Simulation summary

Calculations on Fe2SbAsS2(001) surface [P-1] (10.8 Å thin film) with PET-OMat-S (machine-learned potential) yield a surface energy σ of 0.91 J/m².